Computed values

Ni$_2$TiIn [Fm$\bar{3}$m, no. 225], r2SCAN-relaxed structure
functional: LAK + Boltzmann transport with a constant relaxation time
remark: the same calculation in r2SCAN missed its lab check on Hall coefficients for a constant mean free path; the lattice has imaginary phonons at 295 K in one or more functionals; the mean Hall coefficient's sign depends on the scattering that is assumed
ordinary Hall coefficient for ω$_{cτ}$ ≪ 1 at 295 K (R$_H$ < 0 for electrons): 0.547 ×10⁻¹⁰ m³/C